Compound & Symmetry & System & Functional & Remark & Result \\
\hline
Mg2HgS2Se & R3m, no. 160 & - & HISS+SOC & - & calculated band gap 1.87 eV \\
WSSe & R3m & at 4 GPa & r2SCAN+D3(BJ) & - & ΔV/V -6.376 % \\
sodium iron bismuth oxide (NaFe2BiO6) & R3, no. 146 & - & PBEsol+DMFT & - & calculated band gap 0.84 eV \\
Y-Ti-In-Al compound YTiInAl & P4mm, no. 99 & - & PBEsol & not the ground state; without LO-TO splitting & highest-frequency Γ mode without LO–TO splitting 261 cm⁻¹ \\